{"formula": "binding of the HO2⁻ anion to [Zn(H2O)6]²⁺ yielding [Zn(HO2)(H2O)5]⁺ + H2O in water", "case": "ligand, in any protonation state: peroxide", "xc": "DLPNO-CCSD(T)/CBS//B3LYP-D4 plus ωB97M-V/SMD solvation with no outer waters", "remark": "the same calculation in ωB97M-V/SMD missed its lab check; the method's mean absolute error on like measurements is 9.5 log units", "binding constant expressed as log10 K at 25 °C": 10.6}
{"formula": "binding of the CH2N5⁻ anion to [Ni(H2O)6]²⁺ yielding [Ni(CH2N5)(H2O)5]⁺ + H2O in water", "case": "ligand, in any protonation state: 5-aminotetrazolate", "xc": "ωB97M-V/SMD//B3LYP-D4 with 12 explicit outer waters", "remark": "this method missed its lab check; the method's mean absolute error on like measurements is 1.8 log units", "binding constant expressed as log10 K at 25 °C": 4.9, "standard reaction free energy ΔG° at 25 °C [kJ/mol]": -27.9}
{"formula": "reaction [Cu(NH3)(H2O)4]²⁺ + NH3 ⇌ [Cu(NH3)2(H2O)4]²⁺ in aqueous solution", "xc": "PBE0-D3(BJ)/SMD//B3LYP-D4 with 12 explicit outer waters", "remark": "the same calculation in ωB97M-V/SMD missed its lab check; the method's mean absolute error on like measurements is 2.2 log units", "binding constant expressed as log10 K at 25 °C": 4.6}
{"formula": "replacement of H2O in [SbCl5(H2O)] by Cl⁻ to form [SbCl6]⁻ in aqueous solution", "xc": "PBE0-D3(BJ)/SMD//B3LYP-D4 with no outer waters", "remark": "the same calculation in ωB97M-V/SMD missed its lab check; the method's mean absolute error on like measurements is 8.8 log units", "binding constant expressed as log10 K at 25 °C": 15.5}
{"formula": "solution-phase equilibrium C2H8N2 + [Co(H2O)6]²⁺ ⇌ [Co(C2H8N2)(H2O)4]²⁺ + 2 H2O (solvent: water)", "case": "ligand, in any protonation state: ethylenediamine", "xc": "PBE0-D3(BJ)/SMD//B3LYP-D4 with no outer waters", "remark": "the same calculation in ωB97M-V/SMD missed its lab check; the method's mean absolute error on like measurements is 8.8 log units", "binding constant expressed as log10 K at 25 °C": 13.0}
{"formula": "[Ni(H2O)6]²⁺ + C5H5N ⇌ [Ni(C5H5N)(H2O)5]²⁺ + H2O in water", "case": "ligand, in any protonation state: pyridine", "xc": "ωB97M-V/SMD//B3LYP-D4 with no outer waters", "remark": "this method missed its lab check; the method's mean absolute error on like measurements is 8.1 log units", "binding constant expressed as log10 K at 25 °C": 3.3, "standard reaction free energy ΔG° at 25 °C [kJ/mol]": -18.8}
{"formula": "C4H4O4²⁻ binding to [Ru(H2O)6]³⁺ in water to give [Ru(C4H5O4)(OH)(H2O)4]⁺ with release of H2O", "case": "ligand, in any protonation state: succinate", "xc": "ωB97M-V/SMD//B3LYP-D4 with no outer waters", "remark": "this method missed its lab check; the method's mean absolute error on like measurements is 8.1 log units", "binding constant expressed as log10 K at 25 °C": 26.8, "standard reaction free energy ΔG° at 25 °C [kJ/mol]": -153.0}
{"formula": "the aqueous equilibrium [Mn(H2O)6]²⁺ + C6H5N3 ⇌ [Mn(C6H5N3)(H2O)5]²⁺ + H2O", "case": "ligand, in any protonation state: benzotriazole", "xc": "PBE0-D3(BJ)/SMD//B3LYP-D4 with 12 explicit outer waters", "remark": "the same calculation in ωB97M-V/SMD missed its lab check; the method's mean absolute error on like measurements is 2.2 log units", "binding constant expressed as log10 K at 25 °C": 0.5}
{"formula": "anation of [Y(H2O)8]³⁺ by NO3⁻ in aqueous medium to yield [Y(NO3)(H2O)7]²⁺ and H2O", "case": "ligand, in any protonation state: nitrate", "xc": "r2SCAN-D4/SMD//B3LYP-D4 with 12 explicit outer waters", "remark": "the same calculation in ωB97M-V/SMD missed its lab check; the method's mean absolute error on like measurements is 1.9 log units", "binding constant expressed as log10 K at 25 °C": 3.6}
{"formula": "binding of the C6H4N3⁻ anion to [Ni(H2O)6]²⁺ yielding [Ni(C6H4N3)(H2O)5]⁺ + H2O in water", "case": "ligand, in any protonation state: benzotriazole", "xc": "PBE0-D3(BJ)/SMD//B3LYP-D4 with no outer waters", "remark": "the same calculation in ωB97M-V/SMD missed its lab check; the method's mean absolute error on like measurements is 8.8 log units", "binding constant expressed as log10 K at 25 °C": 9.0}
{"formula": "ligand exchange [Pd(H2O)4]²⁺ + C2H4NO2⁻ ⇄ [Pd(C2H4NO2)(H2O)2]⁺ + 2 H2O in aqueous medium", "case": "ligand, in any protonation state: glycinate", "xc": "ωB97M-V/SMD//B3LYP-D4 with no outer waters", "remark": "this method missed its lab check; the method's mean absolute error on like measurements is 8.1 log units; a structure keeps a stray imaginary mode", "binding constant expressed as log10 K at 25 °C": 28.1, "standard reaction free energy ΔG° at 25 °C [kJ/mol]": -160.3}
{"formula": "displacement of 3 H2O from aqueous [Ru(H2O)6]³⁺ by one C6H8N3O2⁻ anion to form [Ru(C6H8N3O2)(H2O)3]²⁺", "case": "ligand, in any protonation state: L-histidinate", "xc": "LC-ωPBE-D3(BJ)/SMD//B3LYP-D4 with no outer waters", "remark": "the same calculation in ωB97M-V/SMD missed its lab check; the method's mean absolute error on like measurements is 8.8 log units", "binding constant expressed as log10 K at 25 °C": 46.4}
{"formula": "the aqueous equilibrium [TiF5(H2O)]²⁻ + F⁻ ⇌ [TiF6]³⁻ + H2O", "xc": "r2SCAN-D4/SMD//B3LYP-D4 with 12 explicit outer waters", "remark": "the same calculation in ωB97M-V/SMD missed its lab check; the method's mean absolute error on like measurements is 1.9 log units", "binding constant expressed as log10 K at 25 °C": -1.7}
{"formula": "the aqueous equilibrium [Cu(H2O)4]⁺ + C2H4N4 ⇌ [Cu(C2H4N4)(H2O)2]⁺ + 2 H2O", "case": "ligand, in any protonation state: 3-amino-1,2,4-triazole", "xc": "ωB97M-V/SMD//B3LYP-D4 with 12 explicit outer waters", "remark": "this method missed its lab check; the method's mean absolute error on like measurements is 1.8 log units; a structure keeps a stray imaginary mode", "binding constant expressed as log10 K at 25 °C": 5.9, "standard reaction free energy ΔG° at 25 °C [kJ/mol]": -33.6}
{"formula": "the aqueous equilibrium [Zn(H2O)6]²⁺ + C4H2O4²⁻ ⇌ [Zn(C4H2O4)(H2O)5] + H2O", "case": "ligand, in any protonation state: maleate", "xc": "ωB97M-V/SMD//B3LYP-D4 with no outer waters", "remark": "this method missed its lab check; the method's mean absolute error on like measurements is 8.1 log units", "binding constant expressed as log10 K at 25 °C": 10.5, "standard reaction free energy ΔG° at 25 °C [kJ/mol]": -59.9}
{"formula": "Cl⁻ coordination to aqueous [MnCl(H2O)5]²⁺ forming [MnCl2(H2O)4]⁺ and releasing H2O", "xc": "ωB97M-V/C-PCM//B3LYP-D4 with no outer waters", "remark": "the same calculation in ωB97M-V/SMD missed its lab check", "binding constant expressed as log10 K at 25 °C": 14.6}
{"formula": "the aqueous equilibrium [Fe(C3H4N2)(H2O)5]³⁺ + C3H4N2 ⇌ [Fe(C3H4N2)2(H2O)4]³⁺ + H2O", "case": "ligand, in any protonation state: pyrazole", "xc": "PBE0-D3(BJ)/SMD//B3LYP-D4 with no outer waters", "remark": "the same calculation in ωB97M-V/SMD missed its lab check; the method's mean absolute error on like measurements is 8.8 log units", "binding constant expressed as log10 K at 25 °C": 3.8}
{"formula": "ligand exchange [Cd(H2O)7]²⁺ + C3H3N2⁻ ⇄ [Cd(C3H4N2)(OH)(H2O)4]⁺ + 2 H2O in aqueous medium", "case": "ligand, in any protonation state: imidazole", "xc": "PBE0-D3(BJ)/SMD//B3LYP-D4 with 12 explicit outer waters", "remark": "the same calculation in ωB97M-V/SMD missed its lab check; the method's mean absolute error on like measurements is 2.2 log units", "binding constant expressed as log10 K at 25 °C": 13.6}
{"formula": "displacement of 2 H2O from aqueous [In(H2O)6]³⁺ by one C3H5O3⁻ anion to form [In(C3H5O3)(H2O)4]²⁺", "case": "ligand, in any protonation state: L-lactate", "xc": "LC-ωPBE-D3(BJ)/SMD//B3LYP-D4 with no outer waters", "remark": "the same calculation in ωB97M-V/SMD missed its lab check; the method's mean absolute error on like measurements is 8.8 log units", "binding constant expressed as log10 K at 25 °C": 10.3}
{"formula": "I⁻ coordination to aqueous [Zn(H2O)6]²⁺ forming [ZnI(H2O)5]⁺ and releasing H2O", "xc": "LC-ωPBE-D3(BJ)/SMD//B3LYP-D4 with no outer waters", "remark": "the same calculation in ωB97M-V/SMD missed its lab check; the method's mean absolute error on like measurements is 8.8 log units", "binding constant expressed as log10 K at 25 °C": 4.0}
{"formula": "[In(H2O)6]³⁺(aq) + C2H6O7P2²⁻(aq) ⇌ [In(C2H6O7P2)(H2O)4]⁺(aq) + 2 H2O", "case": "ligand, in any protonation state: 1-hydroxyethane-1,1-diphosphonate", "xc": "ωB97M-V/SMD//B3LYP-D4 with 12 explicit outer waters", "remark": "this method missed its lab check; the method's mean absolute error on like measurements is 1.8 log units", "binding constant expressed as log10 K at 25 °C": 10.3, "standard reaction free energy ΔG° at 25 °C [kJ/mol]": -58.9}
{"formula": "binding of the NO3⁻ anion to [Co(H2O)6]²⁺ yielding [Co(NO3)(H2O)5]⁺ + H2O in water", "case": "ligand, in any protonation state: nitrate", "xc": "ωB97M-V/C-PCM//B3LYP-D4 with no outer waters", "remark": "the same calculation in ωB97M-V/SMD missed its lab check", "binding constant expressed as log10 K at 25 °C": 3.8}
{"formula": "the aqueous equilibrium [Ga(H2O)6]³⁺ + CH2N5⁻ ⇌ [Ga(CH3N5)(OH)(H2O)4]²⁺ + H2O", "case": "ligand, in any protonation state: 5-aminotetrazolate", "xc": "PBE0-D3(BJ)/SMD//B3LYP-D4 with 12 explicit outer waters", "remark": "the same calculation in ωB97M-V/SMD missed its lab check; the method's mean absolute error on like measurements is 2.2 log units", "binding constant expressed as log10 K at 25 °C": 4.9}
{"formula": "C5H7NO4²⁻ binding to [Al(H2O)6]³⁺ in water to give [Al(C5H8NO4)(OH)(H2O)4]⁺ with release of H2O", "case": "ligand, in any protonation state: L-glutamate", "xc": "PBE0-D3(BJ)/SMD//B3LYP-D4 with 12 explicit outer waters", "remark": "the same calculation in ωB97M-V/SMD missed its lab check; the method's mean absolute error on like measurements is 2.2 log units", "binding constant expressed as log10 K at 25 °C": 11.1}
{"formula": "complex-formation step [Au(H2O)2]⁺ + C3H3N2⁻ → [Au(C3H4N2)(OH)] + H2O in aqueous medium", "case": "ligand, in any protonation state: pyrazole", "xc": "DLPNO-CCSD(T)/CBS//B3LYP-D4 plus ωB97M-V/SMD solvation with no outer waters", "remark": "the same calculation in ωB97M-V/SMD missed its lab check; the method's mean absolute error on like measurements is 9.5 log units", "binding constant expressed as log10 K at 25 °C": 28.5}
{"formula": "reaction [Hg(H2O)6]²⁺ + C3H2O4²⁻ ⇌ [Hg(C3H3O4)(OH)(H2O)2] + 3 H2O in aqueous solution", "case": "ligand, in any protonation state: malonate", "xc": "PBE0-D3(BJ)/SMD//B3LYP-D4 with no outer waters", "remark": "the same calculation in ωB97M-V/SMD missed its lab check; the method's mean absolute error on like measurements is 8.8 log units", "binding constant expressed as log10 K at 25 °C": 19.2}
{"formula": "anation of [Ru(H2O)6]³⁺ by C3H3N2⁻ in aqueous medium to yield [Ru(C3H4N2)(OH)(H2O)4]²⁺ and H2O", "case": "ligand, in any protonation state: pyrazole", "xc": "ωB97M-V/SMD//B3LYP-D4 with 12 explicit outer waters", "remark": "this method missed its lab check; the method's mean absolute error on like measurements is 1.8 log units", "binding constant expressed as log10 K at 25 °C": 19.4, "standard reaction free energy ΔG° at 25 °C [kJ/mol]": -110.5}
{"formula": "reaction of [Fe(NH3)5(H2O)]³⁺ with NH3 in water to yield [Fe(NH3)6]³⁺ and H2O", "xc": "r2SCAN-D4/SMD//B3LYP-D4 with no outer waters", "remark": "the same calculation in ωB97M-V/SMD missed its lab check; the method's mean absolute error on like measurements is 8.8 log units", "binding constant expressed as log10 K at 25 °C": 6.5}
{"formula": "the aqueous equilibrium [Ru(H2O)6]³⁺ + C5H7NO4²⁻ ⇌ [Ru(C5H8NO4)(OH)(H2O)3]⁺ + 2 H2O", "case": "ligand, in any protonation state: L-glutamate", "xc": "PBE0-D3(BJ)/SMD//B3LYP-D4 with 12 explicit outer waters", "remark": "the same calculation in ωB97M-V/SMD missed its lab check; the method's mean absolute error on like measurements is 2.2 log units", "binding constant expressed as log10 K at 25 °C": 20.5}
{"formula": "reaction [Ca(H2O)9]²⁺ + C2O4²⁻ ⇌ [Ca(C2O4)(H2O)6] + 3 H2O in aqueous solution", "case": "ligand, in any protonation state: oxalate", "xc": "ωB97M-V/SMD//B3LYP-D4 with no outer waters", "remark": "this method missed its lab check; the method's mean absolute error on like measurements is 8.1 log units", "binding constant expressed as log10 K at 25 °C": 12.6, "standard reaction free energy ΔG° at 25 °C [kJ/mol]": -71.7}
{"formula": "the aqueous equilibrium [TaCl5(H2O)] + Cl⁻ ⇌ [TaCl6]⁻ + H2O", "xc": "DLPNO-CCSD(T)/CBS//B3LYP-D4 plus ωB97M-V/SMD solvation with no outer waters", "remark": "the same calculation in ωB97M-V/SMD missed its lab check; the method's mean absolute error on like measurements is 9.5 log units", "binding constant expressed as log10 K at 25 °C": 12.3}
{"formula": "C2H6O7P2²⁻ binding to [Al(H2O)6]³⁺ in water to give [Al(C2H6O7P2)(H2O)5]⁺ with release of H2O", "case": "ligand, in any protonation state: 1-hydroxyethane-1,1-diphosphonate", "xc": "r2SCAN-D4/SMD//B3LYP-D4 with 12 explicit outer waters", "remark": "the same calculation in ωB97M-V/SMD missed its lab check; the method's mean absolute error on like measurements is 1.9 log units", "binding constant expressed as log10 K at 25 °C": 7.9}